DFT results

Calculations on gaseous BiMe (name: methylbismuth) with ωB97X-D3(BJ) yield a bismuth–carbon distance of 2.243 Å.